PBEsol on HSE06 geometries gives the Mg-vacancy pair (Mg_Si–V_Si) in 4H-CSi (4H polytype, charge +1, spin 3/2, on the quasi-cubic site of Si and the quasi-cubic site of Si, about C1 symmetry, nucleus: C with 3 Si at 1.84 to 1.86 Å, with the most spin, mean of 2 alike) (remark: a state with opposed spins is lower; the ground state is unsure) an isotropic ¹³C hyperfine coupling constant of 29.2 MHz, a dipolar ¹³C hyperfine coupling constant T (A∥ = a_iso + 2T) of 18.5 MHz and a spin density integrated over the atom's Voronoi cell of 0.660 electrons. PBEsol on HSE06 geometries predicts that the As-vacancy pair (As_C–V_C) in diamond (C) (charge 0, spin 1/2, about C2h symmetry, nucleus: C with 4 C at 1.54 to 1.56 Å, 1.54 Å from the atom with the most spin, mean of 4 alike) has an isotropic ¹³C hyperfine coupling constant of -3.86 MHz, a dipolar ¹³C hyperfine coupling constant T (A∥ = a_iso + 2T) of 0.74 MHz and a spin density integrated over the atom's Voronoi cell of 0.003 electrons.